formula & symmetry & case & method & remark & mean atomic volume [Å^3/atom] \\
\hline
sodium strontium antimonide NaSrSb & F$\bar{4}$3m & - & SCAN & - & 36.8 \\
In4SiGeS2Te4 & Amm2 & at 0.5 GPa & r2SCAN & doubtful: this method may have relaxed the cell to another structure than the given one & 26.9 \\
BaMg2CdGa & I4mm & - & PBEsol & - & 26.7 \\
niobium copper nitride Nb$_{3}$CuN & Pm$\bar{3}$m & - & MACE-MPA-0 (machine-learned potential) & - & 14.9 \\